DFT results

Within r²SCAN on r²SCAN+rVV10 geometries, an O atom (in O4Ru; bonded to Ru; accepting an H bond from O; one of 2 alike) of reacted RuO4 (turned into CH3O4Ru (with CH3 from the slab, on Si)) on low-cristobalite SiO<sub>2</sub> (101) facet carrying trimethylsilyloxy groups at 2.4/nm² and OH at 2.4/nm² (adsorption density 0.61 nm⁻²) (remark: one of several forms of this termination; other products may be lower; less sure, as electrons probably drifted into a level that the hole pulls down) is found to have a Bader charge on O in the core-hole state, including the charge of the hole of -0.51 e and a ΔN<sub>Bader</sub> of the adsorbate (core-hole state minus ground state, overestimates charge transfer) of 0.47.